* RbGeVTe$_3$ (P2$_1$/m): r2SCAN+rVV10 other spins edge below the valence band top 0.02 eV, other spins edge above the conduction band bottom 0.81 eV
* PuTl$_2$CsCl$_6$ (P2$_1$/c): r2SCAN+U other spins edge below the valence band top 1.13 eV, other spins edge above the conduction band bottom 1.42 eV
* Na3MnTi2Se6 (P-1): r²SCAN other spins edge below the valence band top 0.66 eV, other spins edge above the conduction band bottom 0.22 eV
* AmAl$_2$Cl$_8$ (P2/c): r2SCAN+rVV10 other spins edge below the valence band top 3.97 eV, other spins edge above the conduction band bottom 0.33 eV
* NiP4O12 (C2/c): r2SCAN+U other spins edge below the valence band top 0.37 eV, other spins edge above the conduction band bottom 0.47 eV
* IrAuF$_6$ (P$\bar{1}$): r2SCAN+rVV10 other spins edge below the valence band top 0.01 eV, other spins edge above the conduction band bottom 1.90 eV
* NaLiCoCl4 (C2): r2SCAN+U+rVV10 other spins edge below the valence band top 0.05 eV, other spins edge above the conduction band bottom 1.73 eV
* VHg$_3$S$_2$F$_6$ (C2/m): r2SCAN+U+rVV10 other spins edge below the valence band top 1.24 eV, other spins edge above the conduction band bottom 0.66 eV
* NiErO$_3$ perovskite (P2$_1$/c): r2SCAN+U other spins edge below the valence band top 0.78 eV, other spins edge above the conduction band bottom 1.31 eV
* VAlO$_3$ (Pnma): r2SCAN+U other spins edge below the valence band top 1.62 eV, other spins edge above the conduction band bottom 1.18 eV
* AgCrSe2 (R3m): r²SCAN other spins edge below the valence band top 0.11 eV, other spins edge above the conduction band bottom 1.02 eV
* NpCs$_2$O$_2$F$_4$ (C2/m): r2SCAN+U other spins edge below the valence band top 0.46 eV, other spins edge above the conduction band bottom 0.30 eV